Calculated properties

amorphous In-Ga-Zn oxide (In:Ga:Zn = 10:1:1), In atom (neighbours O at 2.10, 2.14, 2.18 and 2.27 Å; H at 1.90 Å; nearest metal In at 3.27 Å; 1.9 Å from the defect) at an O vacancy holding one H (charge +1; as H on metal; the missing O was bonded to 3 In; nearest metals In at 2.1 Å, In at 2.2 Å, In at 2.3 Å, In at 3.5 Å and In at 3.8 Å) by r2SCAN ΔSCF (remark: not checked against measurements; a learned potential made the glass; without the cell's charged background, about 0.2 eV higher per unit of positive charge) => In 3d core-level binding energy shift relative to the In average in the defect-free film 0.45 eV
amorphous In-Ga-Zn-O (In:Ga:Zn = 1:1:2), In atom (with a share of the trapped electrons; neighbours O at 2.10, 2.10, 2.12 and 2.13 Å; nearest metal In at 2.93 Å; 2.44 Å from the defect) at an O vacancy (charge 0; the missing O was bonded to 2 In and 1 Ga; nearest metals In at 2.0 Å, In at 2.4 Å, Ga at 2.6 Å, Zn at 3.1 Å and In at 3.8 Å) by HSE06 ΔSCF on r2SCAN geometries (remark: not checked against measurements; a learned potential made the glass) => In 3d core-level binding energy shift relative to the In average in the defect-free film -0.78 eV
amorphous In-Ga-Zn-O (In:Ga:Zn = 2:1:2), In atom (with a share of the trapped electrons; neighbours O at 2.16, 2.18, 2.35, 2.46 and 2.47 Å; nearest metal In at 2.81 Å; 4.37 Å from the defect) at interstitial H (charge -1; as a hydroxyl; nearest metals Ga at 2.3 Å, In at 2.4 Å, Zn at 2.7 Å, In at 2.7 Å and Zn at 2.8 Å) by r2SCAN ΔSCF (remark: not checked against measurements; a learned potential made the glass; it may ionize in a larger cell; metals trap two of the electrons, and in HSE06 such forms are almost never as stable as charge +1; without the cell's charged background, about 0.2 eV higher per unit of positive charge) => In 3d core-level binding energy shift relative to the In average in the defect-free film -0.60 eV
glassy InGaZnO$_{4}$, In atom (with a share of the trapped electrons; neighbours O at 2.11, 2.17 and 2.25 Å; nearest metal Zn at 2.56 Å; 3.93 Å from the defect) at interstitial H (charge -1; as a hydroxyl; nearest metals Ga at 2.3 Å, In at 2.4 Å, Ga at 2.4 Å, Ga at 2.6 Å and In at 3.0 Å) by HSE06 ΔSCF on r2SCAN geometries (remark: not checked against measurements; a learned potential made the glass; metals trap two of the electrons, and in HSE06 such forms are almost never as stable as charge +1; includes a lasting rearrangement of the glass; without the cell's charged background, about 0.2 eV higher per unit of positive charge) => In 3d core-level binding energy shift relative to the In average in the defect-free film -0.46 eV
glassy In$_{2}$O$_{3}$, In atom (neighbours O at 2.03, 2.05, 2.06 and 2.12 Å; nearest metal In at 3.33 Å; 2.32 Å from the defect) at an O vacancy (charge +2; the missing O was bonded to 4 In; nearest metals In at 2.2 Å, In at 2.3 Å, In at 2.3 Å, In at 2.7 Å and In at 3.6 Å) by LAK ΔSCF on r2SCAN geometries (remark: not checked against measurements; a learned potential made the glass; includes a lasting rearrangement of the glass; without the cell's charged background, about 0.2 eV higher per unit of positive charge) => In 3d core-level binding energy shift relative to the In average in the defect-free film 0.03 eV
amorphous In-Ga-Zn-O (In:Ga:Zn = 2:2:1), In atom (neighbours O at 2.02, 2.07, 2.09, 2.23 and 2.37 Å; nearest metal Ga at 3.28 Å; 2.66 Å from the defect) at interstitial H (charge +1; as a hydroxyl; nearest metals Ga at 2.4 Å, In at 2.6 Å, In at 2.7 Å, In at 3.0 Å and Ga at 3.3 Å) by LAK ΔSCF on r2SCAN geometries (remark: not checked against measurements; a learned potential made the glass; includes a lasting rearrangement of the glass; without the cell's charged background, about 0.2 eV higher per unit of positive charge) => In 3d core-level binding energy shift relative to the In average in the defect-free film 0.38 eV
amorphous indium zinc oxide with an atomic In:Zn ratio of 5:1, In atom (with a share of the trapped electrons; neighbours O at 2.11, 2.16, 2.25, 2.34 and 2.62 Å; nearest metal In at 2.98 Å; 2.4 Å from the defect) at an O vacancy (charge 0; the missing O was bonded to 4 In; nearest metals In at 2.0 Å, In at 2.1 Å, In at 2.3 Å, In at 2.4 Å and In at 3.5 Å) by r2SCAN ΔSCF (remark: not checked against measurements; a learned potential made the glass; it may ionize in a larger cell) => In 3d core-level binding energy shift relative to the In average in the defect-free film -0.48 eV
amorphous In-Ga-Zn oxide (In:Ga:Zn = 5:1:3), nearest metal to an H on metal at interstitial H (charge -1) by HSE06 ΔSCF on r2SCAN geometries (remark: not checked against measurements; a learned potential made the glass; without the cell's charged background, about 0.2 eV higher per unit of positive charge; some sites include a lasting rearrangement of the glass; most sites probably have a lower form) => ΔE$_{B}$(In 3d) relative to the In average in the defect-free film (mean of 9 sites where the atom is In) -0.25 eV, In 3d BE shift vs. the defect-free film's In mean (lowest of 9 In sites) -0.53 eV, In 3d chemical shift with respect to the average In 3d binding energy in the defect-free film, highest of 9 sites where that atom is indium 0.00 eV, ΔE$_{B}$(Zn 2p) relative to the Zn average in the defect-free film (mean of 7 sites where the atom is Zn) -0.16 eV, Zn 2p BE shift vs. the defect-free film's Zn mean (lowest of 7 Zn sites) -0.34 eV, Zn 2p chemical shift with respect to the average Zn 2p binding energy in the defect-free film, highest of 7 sites where that atom is zinc 0.11 eV
amorphous indium gallium oxide with an atomic In:Ga ratio of 2:1, In atom (neighbours O at 2.12, 2.16, 2.16, 2.19, 2.29 and 2.39 Å; nearest metal Ga at 3.13 Å; 2.61 Å from the defect) at interstitial H (charge +1; as a hydroxyl; nearest metals In at 2.4 Å, In at 2.6 Å, In at 2.7 Å, In at 2.7 Å and Ga at 2.9 Å) by HSE06 ΔSCF on r2SCAN geometries (remark: not checked against measurements; a learned potential made the glass; without the cell's charged background, about 0.2 eV higher per unit of positive charge) => In 3d core-level binding energy shift relative to the In average in the defect-free film 0.31 eV
amorphous In-Ga-Zn-O (In:Ga:Zn = 1:2:1), In atom (neighbours O at 2.04, 2.13, 2.25 and 2.40 Å; H at 1.78 Å; nearest metal Ga at 3.05 Å; 1.78 Å from the defect) at interstitial H (charge -1; as H on metal; nearest metals In at 1.8 Å, In at 2.6 Å, In at 3.2 Å, In at 3.4 Å and Ga at 3.4 Å) by LAK ΔSCF on r2SCAN geometries (remark: not checked against measurements; a learned potential made the glass; usually not the lowest form at this charge; without the cell's charged background, about 0.2 eV higher per unit of positive charge) => In 3d core-level binding energy shift relative to the In average in the defect-free film 0.22 eV
amorphous indium gallium oxide with an atomic In:Ga ratio of 3:1, In atom (with a share of the trapped electrons; neighbours O at 2.08, 2.12, 2.27 and 2.29 Å; nearest metal In at 3.04 Å; 1.71 Å from the defect) at an O vacancy (charge 0; the missing O was bonded to 3 In; nearest metals In at 1.7 Å, In at 2.0 Å, In at 2.1 Å, In at 3.7 Å and In at 3.7 Å) by r2SCAN ΔSCF (remark: not checked against measurements; a learned potential made the glass; the structure isn't a minimum in HSE06; it may ionize in a larger cell) => In 3d core-level binding energy shift relative to the In average in the defect-free film -0.47 eV
amorphous In-Ga-Zn-O (In:Ga:Zn = 4:2:3), In atom (neighbours O at 2.01, 2.03, 2.11 and 2.11 Å; nearest metal Zn at 3.20 Å; 2.57 Å from the defect) at an O vacancy (charge +2; the missing O was bonded to 2 In and 1 Zn; nearest metals Zn at 2.0 Å, In at 2.4 Å, In at 2.6 Å, In at 3.1 Å and Zn at 3.1 Å) by HSE06 ΔSCF on r2SCAN geometries (remark: not checked against measurements; a learned potential made the glass; without the cell's charged background, about 0.2 eV higher per unit of positive charge) => In 3d core-level binding energy shift relative to the In average in the defect-free film 0.71 eV
amorphous In-Ga-Zn oxide (In:Ga:Zn = 4:1:1), In atom (with a share of the trapped electrons; neighbours O at 2.11, 2.23, 2.27 and 2.32 Å; nearest metal Zn at 2.53 Å; 2.53 Å from the defect) at interstitial H (charge -1; as a hydroxyl; nearest metals Zn at 2.3 Å, In at 2.5 Å, In at 2.6 Å, In at 2.6 Å and In at 2.8 Å) by r2SCAN ΔSCF (remark: not checked against measurements; a learned potential made the glass; it may ionize in a larger cell; metals trap two of the electrons, and in HSE06 such forms are almost never as stable as charge +1; without the cell's charged background, about 0.2 eV higher per unit of positive charge) => In 3d core-level binding energy shift relative to the In average in the defect-free film -0.54 eV
amorphous In-Ga-Zn-O (In:Ga:Zn = 1:1:4), In atom (neighbours O at 2.12, 2.13, 2.15, 2.22 and 2.46 Å; nearest metal Zn at 2.98 Å), quenched structure 1, no defects by LAK ΔSCF on r2SCAN geometries (remark: not checked against measurements; a learned potential made the glass) => In 3d core-level binding energy shift relative to the In average in the defect-free film 0.39 eV
amorphous indium zinc oxide with an atomic In:Zn ratio of 1:5, In atom (with a share of the trapped electrons; neighbours O at 2.13, 2.14, 2.14 and 2.21 Å; nearest metal Zn at 2.66 Å; 2.18 Å from the defect) at an O vacancy (charge 0; the missing O was bonded to 1 In and 3 Zn; nearest metals Zn at 1.6 Å, Zn at 1.7 Å, In at 2.2 Å, Zn at 2.6 Å and Zn at 3.1 Å) by HSE06 ΔSCF on r2SCAN geometries (remark: not checked against measurements; a learned potential made the glass) => In 3d core-level binding energy shift relative to the In average in the defect-free film -0.35 eV
amorphous In-Zn oxide (In:Zn = 1:3), In atom (with a share of the trapped electrons; neighbours O at 2.13, 2.24 and 2.26 Å; nearest metal Zn at 2.66 Å; 2.48 Å from the defect) at interstitial H (charge -1; as a hydroxyl; nearest metals Zn at 2.4 Å, Zn at 2.4 Å, In at 2.5 Å, In at 2.6 Å and Zn at 3.4 Å) by HSE06 ΔSCF on r2SCAN geometries (remark: not checked against measurements; a learned potential made the glass; it may ionize in a larger cell; metals trap two of the electrons, and in HSE06 such forms are almost never as stable as charge +1; without the cell's charged background, about 0.2 eV higher per unit of positive charge) => In 3d core-level binding energy shift relative to the In average in the defect-free film -0.71 eV